First-principles data

Y7ThB16 (space group P6/mmm) by DFT (LDA) -> E_form -0.6 eV/atom
Ru2TaO6 (space group Cmmm, No. 65) by DFT-r2SCAN -> E_form -1.8 eV/atom
Ge2TeS (space group P63mc, No. 186) by DFT-r2SCAN -> E_form -0.1 eV/atom
Sr2ScGaSiO3 (space group P4/nmm, No. 129) by r2SCAN+rVV10 -> E_form -2.5 eV/atom